- Mn(C₅H₅)(CO)₃ (solid), molecular crystal, space group P21/c, 4 formula units per primitive cell: PBE0-D4//rev-vdW-DF2 (remark: the same calculation in rev-vdW-DF2 missed its lab check on differences between like compounds) static sublimation energy (no vibrations) 75.4 kJ/mol, sublimation enthalpy at 298 K 68.9 kJ/mol, D4 dispersion part of the static sublimation energy 73.1 kJ/mol
- Zn(C₁₀H₂₂N₂)Cl₂ in the solid state (where C₁₀H₂₂N₂ has the SMILES string CN(C)C₁CCCCC₁N(C)C), molecular crystal, space group P21/c, 4 formula units per primitive cell, an ordered model of a disordered crystal: r2SCAN+rVV10//rev-vdW-DF2 (remark: the same calculation in rev-vdW-DF2 missed its lab check on differences between like compounds) static sublimation energy (no vibrations) 143.7 kJ/mol, sublimation enthalpy at 298 K (estimated as the static energy minus 2RT) 138.8 kJ/mol